Computed values

YCuSe₂ (P2₁/c) was studied in r²SCAN, where its Y-site V_zz equals -4.53 ×10²¹ V/m², its η of the EFG at Y equals 0.52, its Cu-site V_zz equals 1.12 ×10²¹ V/m², its η of the EFG at Cu equals 0.41, its magnitude of the Cu quadrupole coupling constant equals 5.94 MHz and its maximum copper nuclear quadrupole resonance (NQR) frequency equals 3.05 MHz.
Sr₂PtIn (Amm2) was studied in r²SCAN, where its In-site V_zz equals 9.38 ×10²¹ V/m², its η of the EFG at In equals 0.20, its magnitude of the In quadrupole coupling constant equals 175 MHz and its maximum indium nuclear quadrupole resonance (NQR) frequency equals 29.1 MHz.